Crystal; Functional; Remark; Work of separation [J/m²]; Work of adhesion (at most twice the metal's surface energy) [J/m²]; Contact angle [degrees]
Cu(001) in contact with Ca-terminated CaZrO3(010); r²SCAN+rVV10; this method failed a lab check: a work of adhesion's change between two substrates; 1.09; 1.09; 118